First-principles data

r²SCAN ΔSCF on HSE06 geometries gives an Al atom (bonded to 5 O at 1.77 to 1.96 Å; 1.8 Å into the amorphous Al2O3 from the interface) in a stack of a-Al2O3/a-InGaZn4O7 stack (remark: atoms' shifts narrowly missed their lab check; one small model of the interface; the frozen core made Al's shifts 12% off in test molecules) an Al 2p binding energy shift relative to the average inside the amorphous Al2O3 of -0.03 eV. r²SCAN-D4//ωB97X-D3(BJ) predicts that the gas-phase dissociation MnCl(CO)5 → MnCl(CO)4 + CO (remark: not checked against measurements) has a BDE at 0 K of 1.29 eV. DFT (LDA) predicts that perovskite-type SrZrO3 in which barium replaces 4 of the strontium atoms in 8 formula units (single quasirandom supercell optimized at zero stress, Pmm2, pseudocubic axes ordered a ≤ b ≤ c) (remark: the same calculation in r2SCAN+rVV10 missed its lab check; its symmetry isn't settled) has a frequency of the soft mode polarized along a of 22 cm-1, a polar soft-mode frequency ω_SM along b of 69 cm-1, a soft-mode frequency ω_s in the c direction of 65 cm-1, a soft-mode fraction of the ionic dielectric constant along a of 0.47, a soft-mode share of the b-axis lattice permittivity of 0.17 and a ratio of the soft-mode dielectric strength to the ionic permittivity along c of 0.22. harmonic transition-state theory on RPBE//rev-vdW-DF2 predicts that the reaction SiCl2OCH(CH2N(CH3)2)(CH3)* → dmap* + SiCl2* on Ni-terminated δ-Ni2Si(100) (axes b < a < c) (dmap: 1-dimethylamino-2-propoxide) (remark: the barrier may be too low, as DFT didn't follow the whole path) has a log10 of the forward rate coefficient in s⁻¹ at 200 °C of -0.5, a log10 of the forward rate coefficient in s⁻¹ at 300 °C of 1.8, a log10 of the forward rate coefficient in s⁻¹ at 400 °C of 3.5 and a log10(k_rev/s⁻¹) at 300 °C, per site at unit coverages of 5.8. optB88-vdW//rev-vdW-DF2 predicts that Mo(110): Mo((CH3)3CN)Cl2* -> MoCl2* + (CH3)3CN* (remark: the same calculation in rev-vdW-DF2 missed its lab check; a bond is so stretched that an adsorbate may be little more than its pieces) has an E_a from the adsorbed reactant of 0.50 eV. rev-vdW-DF2 gives the (130) surface of ScSi in Cmcm (outer planes as cut: Sc/Sc/Si/Si at depths of 0.0/0.4/0.8/2.1 Å, axes: 4.0 × 9.9 × 3.7 Å) (remark: not checked against measurements) an electron work function of 3.59 eV. DLPNO-CCSD(T)/CBS//B3LYP-D4 plus ωB97M-V/SMD solvation with no outer waters gives aqueous complex formation ([Zn(H2O)6]^2+ + C2H3N4^- = [Zn(C2H3N4)(H2O)5]^+ + H2O) (ligand, in any protonation state: 3-amino-1,2,4-triazole) (remark: the same calculation in ωB97M-V/SMD missed its lab check; the method's mean absolute error on like measurements is 9.5 log units) a log₁₀ K_bind (25 °C) of 8.3. CCSD(T)//ωB97X-D3(BJ) predicts that the gas-phase ion-pair formation e⁻ + InH2Me → InH2⁺ + CH3⁻ + e⁻ (remark: not checked against measurements) has a thermodynamic threshold energy at 0 K of 9.36 eV.